Simulation summary

According to PBEsol (partly with r2SCAN force constants) + T-matrix and Boltzmann transport, a beryllium-on-carbon substitution (Be_C) in 4H-silicon carbide (4H phase, carbon k position, q = -2, 1×10²⁶ defects/m³, no scattering by free electrons or holes) (remark: the same calculation in r2SCAN missed its lab check on dopants that give free carriers; the defect's scattering is probably a little low; the change in the bonds probably reaches beyond the atoms calculated) has a mean phonon-defect scattering rate (2 THz) of 0.21 ns⁻¹, a mean phonon-defect scattering rate (3 THz) of 1.1 ns⁻¹, a mean phonon-defect scattering rate (4 THz) of 3.8 ns⁻¹, a mean phonon-defect scattering rate (6 THz) of 37 ns⁻¹, a mean phonon-defect scattering rate (8 THz) of 140 ns⁻¹ and a mean phonon-defect scattering rate (12 THz) of 110 ns⁻¹.